Computed values

compound  symmetry  case  theory  remark  result
gaseous GaCl2(NEt2)  -  name: dichloro(diethylamido)gallium  binary-encounter-Bethe (BEB) theory on Hartree-Fock orbitals with an ωB97M-V threshold  not checked against measurements  total electron-impact ionization cross section at 70 eV 20.9 Å²; total electron-impact ionization cross section at 100 eV 20.5 Å²; total electron-impact ionization cross section at 200 eV 16.4 Å²; total electron-impact ionization cross section at 500 eV 9.80 Å²; total electron-impact ionization cross section at 1000 eV 6.02 Å²
In-doped wurtzite GaN with In on 33.3% of cation sites  -  (0001) film at +2% biaxial strain, one quasi-random Ga32In16N48 cell, uniform polarization reversal through the layered hexagonal structure  r2SCAN  not checked against measurements  switching barrier 423.2 meV per formula unit; energy of the reversed state relative to the start, with the dopants left in place 0.2 meV per formula unit; spontaneous polarization (half the charge switched along c) 115.8 μC/cm²
TiO2 anatase  -  (100) film at +2% biaxial strain, space group Imma, the ideal anatase cell's axes  r2SCAN+rVV10  not checked against measurements  lattice constant a 3.713 Å; lattice constant b 3.850 Å; lattice constant c 9.719 Å; volume per formula unit 34.73 Å³
Hf(OMe)4 adsorbed on amorphous SiO2 with 4.1 F per nm²  -  coverage 0.69 per nm², reacted: split into HfC3H9O3 (on O) and CH3O (on Si), 1 Hf-O bond opened  rev-vdW-DF2//r2SCAN+rVV10  not checked against measurements; one small patch, and a learned potential made the glass; counts from the monomer, though the vapour can be largely dimers; the surface is metastable, as it has a lower form; other products may be lower  reactive adsorption energy from the gas (negative if exothermic) -1.29 eV
gas-phase dissociative electron attachment e⁻ + YMe3 → YMe2⁻ + CH3  -  -  r2SCAN-D4//ωB97X-D3(BJ)  not checked against measurements  thermochemical threshold energy at 0 K 1.85 eV
clean (-111)-oriented slab of monoclinic ZrO2  -  etch step *Zr + *OH + HCl(g) → *Zr-Cl + H2O(g) (HCl turning OH into H2O; once the site has reacted with 1 HCl), 1.33 nm² cell  ωB97M-V//r2SCAN+rVV10  not checked against measurements  activation barrier (from the adsorbed state) 0.06 eV; transition-state energy (relative to the separated reactants) -0.39 eV; reverse barrier (from the adsorbed products) 0.48 eV
wurtzite cadmium selenide  No. 186  cadmium-site zirconium  r2SCAN+rVV10 with HSE06 band edges + a polaron self-interaction correction  spin-orbit coupling matters here, and is left out; less sure for a partly filled d or f shell  transition level above valence band (+2/+1) 1.46 eV; transition level below conduction band (+2/+1) 0.12 eV
cubic indium arsenide  No. 216  indium-site scandium, neutral, 1e20 defects/cm³  HSE06 (partly with r2SCAN force constants) + T-matrix and Boltzmann transport  the same calculation in r2SCAN missed its lab check  reduction of the lattice thermal conductivity at 300 K 38 %; added thermal resistivity at 300 K 22 m K/kW
amorphous Al2SiO5  -  one Ar atom  transition-state theory on PBE0-D3(BJ) on r2SCAN+rVV10 geometries  not checked against measurements; a learned potential made the glass; uncertain by an order of magnitude or more; a real film may be far more permeable  log10 of the permeability in mol/(m s Pa) (dilute gas, 25 °C, median over 5 cells) -63.6; log10 of the permeability in mol/(m s Pa) (dilute gas, 200 °C, median over 5 cells) -45.4; log10 of the permeability in mol/(m s Pa) (dilute gas, 400 °C, median over 5 cells) -36.2; log10 of the permeability in mol/(m s Pa) (dilute gas, 900 °C, median over 5 cells) -26.9
In-Ga-Zn oxide (amorphous, 1:1:4 metal atomic ratio)  -  O atom (bonded to 2 Ga and 1 Zn; 2.61 Å from the defect) at interstitial H (charge -1; as H on metal; nearest metals Ga at 1.6 Å, Zn at 2.6 Å, Zn at 2.9 Å, Zn at 3.0 Å and Zn at 3.0 Å)  r2SCAN  not checked against measurements; a learned potential made the glass; usually not the lowest form at this charge; without the cell's charged background, about 0.2 eV higher per unit of positive charge; with the core hole its sign may differ  initial-state O 1s binding-energy shift (relative to its element's mean in the defect-free film) 0.14 eV; initial-state O 1s binding-energy shift (relative to the same atom without the defect) -0.09 eV
InMe3 adsorbed on bare MgO(100)  -  coverage 0.71 per nm², intact  r2SCAN+rVV10  not checked against measurements  adsorption energy (negative if bound) -1.31 eV
substrate-free HfO2 film with a thickness of 5 cation layers, cut parallel to the (111) plane of the polar Pca21 crystal  -  polar axis c, at +1.5% biaxial strain, bare  r2SCAN+rVV10  this method missed its lab check  change from the bulk in the spacing between cation layers 1 and 2 (counted from the polarization's positive face) -0.4 %; change from the bulk in the spacing between cation layers 2 and 3 (counted from the polarization's positive face) 0.5 %; change from the bulk in the spacing between cation layers 3 and 4 (counted from the polarization's positive face) 0.3 %; change from the bulk in the spacing between cation layers 4 and 5 (counted from the polarization's positive face) -0.2 %